| Formula | Space group | Case | Method | Remark | Isotropic ¹⁷⁷Hf hyperfine coupling a [MHz] | Axial ¹⁷⁷Hf hyperfine coupling b (A∥ = a + 2b) [MHz] |
|---|---|---|---|---|---|---|
| monoclinic HfO2 | P21/c | Sr on Hf's site next to interstitial H, charge 0, spin 1/2, about C1 symmetry, nucleus: Hf with 7 O at 1.97 to 2.32 Å, 2.1 Å from the atom with the most spin | r²SCAN on HSE06 geometries | this charge is never the stable one; the isotropic part lacks core polarization | -20.0 | -1.05 |